Relaxed structures from a DFT study of Si on Ga's site next to interstitial H in GaN (P63mc)

They can include metastable forms and reference structures, such as a clean host or a free molecule. Learned potentials proposed many of the starting structures, and made any amorphous part.

A periodic cell (Ga77HN78Si, charge +1, net moment 1 μB), relaxed in HSE06:
157
Lattice="11.1438 -2.7574 5.1846 -1.592 -8.2721 10.3692 6.3679 -5.5148 -10.3692" pbc="T T T"
N 7.957 -6.436 -8.416
Ga 6.365 -7.357 -7.778
N 6.361 -7.355 -5.819
N 9.549 -7.353 -5.825
N 12.736 -7.354 -5.818
N 4.774 -4.598 -5.823
Ga 6.365 -9.194 -5.186
Ga 4.765 -6.435 -5.188
Ga 7.958 -6.44 -5.179
Ga 11.14 -6.442 -5.178
N 9.551 -9.194 -3.256
N 6.376 -9.194 -3.222
N 12.728 -9.195 -3.221
N 15.916 -9.193 -3.228
N 4.774 -6.436 -3.233
N 7.969 -6.446 -3.214
N 11.132 -6.445 -3.213
N 3.185 -3.678 -3.232
N 6.371 -3.683 -3.228
Ga 4.782 -10.114 -2.593
Ga 7.975 -10.1 -2.611
Ga 11.129 -10.099 -2.612
Ga 14.325 -10.114 -2.596
Ga 6.363 -7.352 -2.596
Ga 9.551 -7.38 -2.595
Ga 12.738 -7.352 -2.595
Ga 15.916 -7.355 -2.592
Ga 4.777 -4.596 -2.593
Ga 7.965 -4.6 -2.595
N 6.388 -12.844 -0.637
N 4.806 -10.108 -0.637
N 14.299 -10.11 -0.638
N 8.077 -10.02 -0.61
N 11.028 -10.02 -0.61
N 9.552 -7.521 -0.583
N 3.183 -7.355 -0.641
N 6.366 -7.35 -0.641
N 12.737 -7.35 -0.64
N 4.779 -4.597 -0.639
N 7.977 -4.629 -0.638
N 11.129 -4.625 -0.639
N 3.184 -1.84 -0.64
Ga 7.988 -11.95 0.002
Ga 4.782 -11.948 0.004
Ga 11.12 -11.949 0
Ga 14.323 -11.948 0.003
Ga 3.197 -9.191 0.002
Ga 6.376 -9.171 0.005
Si 9.553 -9.215 0.002
Ga 12.729 -9.171 0.003
Ga 7.954 -6.459 0.008
Ga 11.149 -6.457 0.007
Ga 4.77 -6.43 0
Ga 14.332 -6.43 -0.001
Ga 3.185 -3.678 0
Ga 6.377 -3.69 -0.003
Ga 9.551 -3.68 0.002
Ga 1.599 -0.912 -0.001
H 9.553 -11.028 0.906
N 9.553 -9.168 1.804
N 12.734 -9.189 1.949
N 1.587 -6.44 1.948
N 9.553 -14.71 1.951
N 4.773 -11.95 1.956
N 7.949 -11.957 1.968
N 11.157 -11.956 1.967
N 14.335 -11.95 1.956
N 3.187 -9.192 1.954
N 6.371 -9.189 1.95
N 4.774 -6.436 1.953
N 7.957 -6.434 1.953
N 11.147 -6.433 1.952
N 3.182 -3.679 1.954
N 6.37 -3.679 1.951
N 9.552 -3.678 1.954
Ga 6.351 -12.879 2.603
Ga 9.553 -12.884 2.607
Ga 12.755 -12.878 2.601
Ga 4.774 -10.114 2.593
Ga 7.946 -10.111 2.581
Ga 11.159 -10.111 2.58
Ga 14.331 -10.113 2.592
Ga 3.181 -7.353 2.593
Ga 6.361 -7.349 2.598
Ga 9.553 -7.327 2.579
Ga 12.742 -7.349 2.596
Ga 1.587 -4.6 2.585
Ga 4.776 -4.596 2.588
Ga 7.96 -4.59 2.594
Ga 11.147 -4.588 2.593
Ga 3.182 -1.84 2.589
Ga 6.369 -1.842 2.593
N 14.335 -15.622 4.547
N 1.589 -10.111 4.542
N 4.78 -10.113 4.545
N 7.971 -10.104 4.524
N 11.134 -10.106 4.523
N 3.182 -7.352 4.55
N 6.367 -7.352 4.548
N 9.554 -7.36 4.524
N 12.737 -7.354 4.545
N 1.585 -4.6 4.541
N 4.778 -4.597 4.543
N 7.962 -4.596 4.548
N 11.149 -4.589 4.545
N 6.368 -12.872 4.554
N 9.555 -12.874 4.553
N 12.747 -12.867 4.551
Ga 12.739 -14.708 5.185
Ga 4.775 -11.952 5.187
Ga 7.961 -11.948 5.179
Ga 11.148 -11.95 5.18
Ga 3.184 -9.195 5.178
Ga 6.369 -9.191 5.18
Ga 9.553 -9.189 5.188
Ga 12.734 -9.193 5.18
Ga 1.587 -6.437 5.183
Ga 4.774 -6.432 5.184
Ga 7.961 -6.435 5.18
Ga 11.146 -6.431 5.179
Ga 3.181 -3.68 5.159
Ga 6.368 -3.679 5.184
Ga 9.554 -3.675 5.186
N 12.733 -14.708 7.138
N 11.14 -11.951 7.134
N 7.959 -11.947 7.134
N 3.186 -9.198 7.131
N 6.369 -9.19 7.135
N 9.551 -9.192 7.136
N 1.594 -6.425 7.148
N 4.775 -6.424 7.149
N 7.961 -6.437 7.134
N 11.139 -6.436 7.133
Ga 9.548 -12.87 7.773
Ga 12.735 -12.868 7.772
Ga 1.594 -10.111 7.775
Ga 4.779 -10.115 7.773
Ga 7.959 -10.11 7.776
Ga 11.142 -10.114 7.777
Ga 0.001 -7.351 7.774
Ga 3.185 -7.363 7.762
Ga 6.369 -7.352 7.772
Ga 9.551 -7.354 7.777
N 4.784 -10.122 9.728
N 7.955 -10.111 9.731
N 11.138 -10.119 9.733
N 3.187 -7.377 9.71
N 9.546 -7.353 9.733
N 6.351 -7.332 9.731
Ga 11.138 -11.96 10.367
Ga 3.189 -9.21 10.365
Ga 6.363 -9.187 10.369
Ga 9.548 -9.194 10.369
N 11.146 -11.947 12.322
N 6.369 -9.193 12.323
N 9.553 -9.192 12.324
Ga 7.962 -10.112 12.961

A periodic cell (Ga77HN78Si, charge +2), relaxed in HSE06:
157
Lattice="11.1438 -2.7574 5.1846 -1.592 -8.2721 10.3692 6.3679 -5.5148 -10.3692" pbc="T T T"
N 7.968 -6.432 -8.426
Ga 6.388 -7.365 -7.802
N 6.401 -7.366 -5.847
N 9.566 -7.349 -5.829
N 12.755 -7.334 -5.818
N 4.787 -4.564 -5.849
Ga 4.866 -6.385 -5.281
Ga 6.371 -9.198 -5.184
Ga 9.552 -9.185 -5.184
Ga 7.983 -6.432 -5.188
Ga 11.15 -6.429 -5.188
N 4.812 -6.409 -3.291
N 6.346 -9.191 -3.218
N 9.536 -9.187 -3.233
N 12.734 -9.193 -3.21
N 15.92 -9.196 -3.212
N 7.956 -6.434 -3.234
N 11.137 -6.429 -3.238
N 3.183 -3.678 -3.241
N 6.365 -3.677 -3.234
Ga 4.757 -10.093 -2.593
Ga 7.95 -10.113 -2.596
Ga 11.12 -10.12 -2.618
Ga 14.326 -10.11 -2.585
Ga 6.374 -7.353 -2.599
Ga 9.549 -7.351 -2.595
Ga 12.726 -7.339 -2.614
Ga 15.925 -7.345 -2.61
Ga 4.772 -4.584 -2.598
Ga 7.96 -4.594 -2.596
N 11.098 -10.123 -0.662
N 12.728 -7.318 -0.664
N 6.354 -12.848 -0.642
N 7.912 -10.108 -0.639
N 4.631 -10.036 -0.576
N 6.358 -7.353 -0.644
N 9.547 -7.353 -0.64
N 4.761 -4.63 -0.641
N 7.955 -4.597 -0.64
N 11.14 -4.587 -0.639
N 3.18 -1.846 -0.641
N 14.323 -10.104 -0.547
N 3.185 -7.534 -0.364
Ga 14.323 -12.039 -0.1
Ga 12.637 -9.139 -0.099
Ga 4.765 -11.962 0.007
Ga 11.133 -11.956 -0.003
Ga 7.953 -11.949 0.003
Ga 6.349 -9.173 0.017
Ga 9.516 -9.189 -0.005
Ga 7.965 -6.429 0
Ga 11.13 -6.418 0
Ga 14.33 -6.426 -0.009
Ga 3.183 -3.681 0.005
Ga 6.364 -3.684 0.002
Ga 9.546 -3.675 0.001
Ga 1.593 -0.915 -0.007
Si 3.183 -9.27 0.088
Ga 4.83 -6.425 0.06
Ga 14.323 -10.081 1.831
N 3.185 -9.222 1.845
N 14.325 -11.963 1.894
N 4.785 -11.949 1.947
N 9.547 -9.192 1.949
N 12.691 -9.165 1.89
N 9.556 -14.705 1.954
N 7.966 -11.949 1.954
N 11.159 -11.949 1.964
N 6.363 -9.187 1.957
N 1.587 -6.44 1.979
N 4.782 -6.435 1.984
N 7.958 -6.434 1.953
N 11.143 -6.433 1.955
N 3.186 -3.682 1.956
N 6.368 -3.676 1.957
N 9.549 -3.674 1.956
Ga 6.38 -12.874 2.592
Ga 9.556 -12.87 2.59
Ga 12.749 -12.851 2.59
Ga 4.798 -10.126 2.595
Ga 7.962 -10.114 2.592
Ga 11.132 -10.112 2.582
Ga 6.383 -7.352 2.615
Ga 9.55 -7.352 2.591
Ga 3.185 -7.348 2.593
Ga 12.738 -7.342 2.583
Ga 1.597 -4.591 2.605
Ga 4.779 -4.583 2.61
Ga 7.96 -4.595 2.596
Ga 11.141 -4.593 2.592
Ga 3.189 -1.838 2.587
Ga 6.368 -1.836 2.592
H 14.34 -10.347 3.813
N 6.38 -12.865 4.544
N 9.59 -12.861 4.545
N 1.6 -10.103 4.533
N 4.773 -10.101 4.531
N 7.962 -10.114 4.541
N 11.152 -10.112 4.536
N 3.185 -7.366 4.529
N 9.554 -7.356 4.548
N 12.753 -7.39 4.539
N 11.148 -4.602 4.548
N 14.332 -15.632 4.551
N 12.879 -12.793 4.607
N 6.376 -7.353 4.559
N 1.595 -4.597 4.554
N 4.782 -4.588 4.559
N 7.962 -4.595 4.554
Ga 12.755 -14.718 5.189
Ga 4.793 -11.935 5.183
Ga 7.975 -11.948 5.184
Ga 11.156 -11.932 5.201
Ga 3.186 -9.192 5.194
Ga 6.372 -9.194 5.183
Ga 9.543 -9.193 5.18
Ga 12.682 -9.186 5.239
Ga 1.594 -6.437 5.184
Ga 4.776 -6.435 5.176
Ga 7.965 -6.431 5.194
Ga 11.151 -6.443 5.173
Ga 6.376 -3.672 5.192
Ga 9.554 -3.691 5.19
N 12.738 -14.703 7.13
N 7.96 -11.948 7.137
N 11.148 -11.948 7.142
N 3.182 -9.194 7.14
N 6.364 -9.201 7.133
N 9.552 -9.202 7.132
N 1.59 -6.434 7.136
N 4.765 -6.44 7.126
N 11.154 -6.444 7.125
N 7.96 -6.433 7.162
Ga 9.544 -12.867 7.778
Ga 12.716 -12.881 7.78
Ga 1.589 -10.108 7.776
Ga 4.774 -10.112 7.78
Ga 7.956 -10.112 7.779
Ga 11.131 -10.113 7.798
Ga 3.177 -7.356 7.778
Ga 6.35 -7.365 7.752
Ga 9.566 -7.365 7.755
Ga 0 -7.349 7.772
N 4.767 -10.121 9.735
N 7.956 -10.105 9.739
N 11.142 -10.113 9.743
N 3.174 -7.354 9.733
N 6.34 -7.373 9.709
N 9.572 -7.371 9.71
Ga 11.142 -11.95 10.372
Ga 3.178 -9.195 10.37
Ga 6.355 -9.205 10.375
Ga 9.552 -9.201 10.379
N 11.141 -11.946 12.324
N 6.371 -9.172 12.344
N 9.544 -9.171 12.345
Ga 7.959 -10.115 12.964

A periodic cell (Ga77HN78Si), relaxed in HSE06:
157
Lattice="11.1438 -2.7574 5.1846 -1.592 -8.2721 10.3692 6.3679 -5.5148 -10.3692" pbc="T T T"
N 7.958 -6.433 -8.416
Ga 6.369 -7.352 -7.778
N 6.367 -7.351 -5.82
N 9.551 -7.352 -5.83
N 12.735 -7.347 -5.822
N 4.776 -4.593 -5.821
Ga 6.358 -9.192 -5.194
Ga 4.772 -6.433 -5.187
Ga 7.965 -6.443 -5.17
Ga 11.137 -6.441 -5.173
N 9.552 -9.201 -3.267
N 6.362 -9.188 -3.241
N 12.742 -9.186 -3.24
N 15.92 -9.19 -3.229
N 7.976 -6.457 -3.206
N 11.125 -6.454 -3.207
N 4.773 -6.432 -3.233
N 3.186 -3.675 -3.23
N 6.375 -3.685 -3.224
Ga 4.778 -10.11 -2.596
Ga 7.962 -10.092 -2.623
Ga 11.143 -10.092 -2.622
Ga 14.328 -10.11 -2.597
Ga 6.362 -7.353 -2.593
Ga 12.738 -7.351 -2.593
Ga 15.918 -7.351 -2.592
Ga 4.777 -4.594 -2.592
Ga 7.968 -4.611 -2.588
Ga 9.552 -7.409 -2.548
N 7.999 -10.006 -0.666
N 11.107 -10.007 -0.665
N 6.4 -12.835 -0.63
N 4.789 -10.106 -0.639
N 14.317 -10.108 -0.64
N 9.553 -7.59 -0.554
N 3.18 -7.351 -0.641
N 6.356 -7.34 -0.641
N 12.746 -7.34 -0.64
N 4.777 -4.592 -0.638
N 7.981 -4.646 -0.632
N 11.127 -4.64 -0.632
N 3.183 -1.84 -0.641
Ga 4.793 -11.945 0.002
Ga 8.028 -11.903 0.018
Ga 11.08 -11.904 0.017
Ga 14.312 -11.948 0.001
Ga 3.191 -9.189 0.001
Ga 6.365 -9.166 -0.009
Ga 12.74 -9.166 -0.009
Ga 7.979 -6.499 0.008
Ga 11.124 -6.496 0.009
Ga 4.77 -6.426 -0.001
Ga 14.332 -6.425 0.001
Ga 3.184 -3.674 -0.002
Ga 6.384 -3.697 -0.003
Ga 9.551 -3.688 0.003
Ga 1.605 -0.896 -0.001
Si 9.552 -9.419 0.077
H 9.552 -10.898 0.666
N 9.553 -14.702 1.947
N 6.374 -9.188 1.946
N 12.73 -9.188 1.947
N 9.552 -9.12 1.879
N 1.586 -6.439 1.95
N 7.935 -11.957 1.984
N 11.169 -11.957 1.982
N 4.772 -11.948 1.957
N 14.332 -11.947 1.955
N 3.188 -9.19 1.956
N 4.773 -6.433 1.953
N 7.954 -6.424 1.957
N 11.151 -6.422 1.959
N 3.182 -3.676 1.953
N 6.369 -3.672 1.951
N 9.555 -3.675 1.956
Ga 6.357 -12.874 2.606
Ga 9.552 -12.863 2.593
Ga 12.748 -12.871 2.602
Ga 4.781 -10.111 2.59
Ga 7.965 -10.11 2.583
Ga 11.139 -10.11 2.581
Ga 14.324 -10.11 2.589
Ga 3.181 -7.351 2.591
Ga 6.366 -7.349 2.593
Ga 9.552 -7.316 2.59
Ga 12.738 -7.349 2.594
Ga 1.587 -4.597 2.584
Ga 4.777 -4.593 2.585
Ga 7.959 -4.588 2.59
Ga 11.151 -4.585 2.592
Ga 3.185 -1.832 2.585
Ga 6.367 -1.832 2.589
N 14.337 -15.619 4.548
N 1.591 -10.107 4.542
N 4.782 -10.112 4.545
N 7.968 -10.103 4.535
N 11.134 -10.105 4.534
N 3.183 -7.351 4.545
N 6.368 -7.35 4.545
N 12.735 -7.352 4.547
N 9.554 -7.346 4.543
N 1.583 -4.6 4.537
N 4.78 -4.594 4.537
N 7.965 -4.591 4.544
N 11.154 -4.582 4.547
N 6.366 -12.876 4.563
N 9.551 -12.874 4.554
N 12.744 -12.866 4.557
Ga 12.741 -14.705 5.185
Ga 4.778 -11.951 5.19
Ga 7.961 -11.948 5.182
Ga 11.143 -11.95 5.18
Ga 3.186 -9.193 5.177
Ga 6.37 -9.188 5.184
Ga 9.551 -9.183 5.187
Ga 12.731 -9.191 5.179
Ga 1.584 -6.438 5.18
Ga 4.775 -6.43 5.181
Ga 7.959 -6.43 5.184
Ga 11.147 -6.424 5.183
Ga 3.181 -3.678 5.159
Ga 6.372 -3.672 5.176
Ga 9.558 -3.671 5.184
N 12.734 -14.705 7.139
N 11.137 -11.955 7.138
N 7.959 -11.95 7.139
N 3.189 -9.2 7.126
N 6.369 -9.187 7.139
N 9.549 -9.192 7.138
N 1.593 -6.424 7.136
N 4.776 -6.423 7.137
N 7.956 -6.434 7.138
N 11.139 -6.433 7.137
Ga 9.545 -12.88 7.78
Ga 12.735 -12.866 7.773
Ga 1.595 -10.108 7.775
Ga 4.78 -10.115 7.775
Ga 7.957 -10.112 7.78
Ga 11.138 -10.116 7.776
Ga 3.186 -7.36 7.76
Ga 9.547 -7.353 7.776
Ga 0.009 -7.343 7.785
Ga 6.36 -7.347 7.786
N 4.788 -10.129 9.729
N 7.953 -10.115 9.734
N 11.134 -10.123 9.73
N 3.188 -7.393 9.693
N 9.54 -7.355 9.73
N 6.339 -7.328 9.74
Ga 11.132 -11.966 10.369
Ga 3.191 -9.205 10.358
Ga 6.36 -9.178 10.369
Ga 9.547 -9.195 10.37
N 11.149 -11.94 12.323
N 6.372 -9.192 12.325
N 9.555 -9.191 12.324
Ga 7.964 -10.109 12.962
